First-principles data

[LDA] Sn4Pt (Ccce), (001) slab, 12.7 Å film: average nearest-neighbour interatomic distance = 2.679 angstrom, film thickness measured between the outermost atomic centers = 11.55 angstrom, smallest interatomic separation = 2.614 angstrom
[PBE] Zn6S5Te (P3m1): unit-cell parameter a = 3.936 angstrom, c-axis lattice parameter = 19.39 angstrom